{"formula": "diamond cubic Si", "sg": "Fd-3m", "case": "S on Si's site next to a vacancy of Si, charge +1, spin 1/2, about Cs symmetry, nucleus: Si with 3 Si at 2.36 to 2.48 Å, 3.66 Å from the atom with the most spin, mean of 2 alike", "xc": "DD-PBE0 on HSE06 geometries", "Voronoi atomic spin population ρ [electrons]": 0.032}